DFT results

formula & symmetry & functional & direct absorption edge (α = 1 μm⁻¹) [eV] & calculated E$_{onset}$ − E$_g$ [eV] & direct absorption edge (α = 10 μm⁻¹) [eV] & α$_{direct}$ at λ = 589 nm [per μm] & theoretical maximum power conversion efficiency of a 0.5 μm thick solar cell from direct absorption [%] \\
\hline
NiZrTeO6 & P-31c & r2SCAN+U shifted to the HSE06 gap & 4.62 & 0.32 & 5.15 & 0.00 & 0.0 \\